Calculated properties

1. Ru9Zn7Sb8 (Fm-3m), Mg substituting for Zn (8-fold site), 1 in 7: r2SCAN+SOC density of states within about 0.4 eV of the Fermi level 0.718 states/eV per atom
2. Cr3Si-type Nb$_{3}$Pt, zinc dopant on a platinum site (ZnPt), 1 in 8: DFT-PBEsol density of states within about 0.4 eV of the Fermi level 1.017 states/eV per atom
3. Ru$_{3}$CuAl$_{6}$ (Amm2), neutral aluminum-on-ruthenium antisite (AlRu) (next to 9 Al, 4 Cu and 1 Ru), 30-atom cell: DFT-HSE06 density of states within about 0.4 eV of the Fermi level 0.198 states/eV per atom
4. Ca$_{4}$La$_{2}$As$_{3}$O$_{2}$ (I4/mmm), neutral oxygen interstitial (O$_{\mathrm{i}}$), 44-atom cell: DFT-HSE06 (remark: doubtful) density of states within about 0.4 eV of the Fermi level 0.117 states/eV per atom
5. Ta$_{2}$W$_{2}$Mo$_{3}$P$_{7}$ (P3m1): PBEsol+SOC density of states within about 0.4 eV of the Fermi level 0.357 states/eV per atom
6. TaSi7C8 (Cm), neutral Ta-on-Si antisite (site 7 of 7), 32-atom cell: r2SCAN+SOC density of states within about 0.4 eV of the Fermi level 0.215 states/eV per atom
7. Ir$_{4}$InSe$_{8}$ (I-4m2): DFT-PBEsol density of states within about 0.4 eV of the Fermi level 0.497 states/eV per atom
8. V2Mn3CoSi2 (R3m): DFT-PBEsol (remark: doubtful: the average over energy may be far from the value at the Fermi level itself, and can even change the other way) density of states within about 0.4 eV of the Fermi level 0.538 states/eV per atom
9. Ta$_{4}$N$_{5}$ (I4/m): rSCAN density of states within about 0.4 eV of the Fermi level 0.177 states/eV per atom
10. La2Ni2Sn (P4/mbm): AM05 density of states within about 0.4 eV of the Fermi level 0.744 states/eV per atom
11. Rh$_{2}$NiGa$_{3}$ (P4/mmm), zinc dopant on a gallium site (ZnGa) (14-fold site), 1 in 12: DFT-r2SCAN density of states within about 0.4 eV of the Fermi level 0.399 states/eV per atom
12. Nb$_{2}$CSi (P6$_{3}$/mmc), hafnium dopant on a niobium site (HfNb), 1 in 16: DFT-HSE06 density of states within about 0.4 eV of the Fermi level 0.292 states/eV per atom